α-cristobalite SiO2(101) with 4.9 F atoms per nm², ligand transfer F* + SiHCl(CH3)2 → H* + SiFCl(CH3)2, which hands H to a top Si atom (originally bonded to 3 O and 1 F), 1.63 nm² cell
functional: r²SCAN+rVV10
remark: not checked against measurements
reactant adsorption energy before reaction (negative means binding): -0.38 eV
overall reaction energy, separated reactants to separated products: -0.01 eV
reaction energy from the separated reactants to the adsorbed products, before desorption: -0.44 eV
desorption energy of the product molecule: 0.43 eV